First-principles data

[ωB97X-D3(BJ)] gaseous S(OiPr)2⁺, doublet, cation of: diisopropoxosulfur: minimum center–ligand bond length r(S–O) = 1.527 Å, maximum centre-to-ligand S–O distance = 1.554 Å, θ_O-S-O = 105 °